formula  space group  method  remark  cell volume per atom [Å^3/atom]
Ti4AlSb  C2/m  r2SCAN  -  17.3
SrH2S2  #164  HSE06+D3  -  22.2
V2CoRu  #123  HSE06  -  12.8
ordered Fe8In0.5Ga0.5  #12  r2SCAN  doubtful  12.4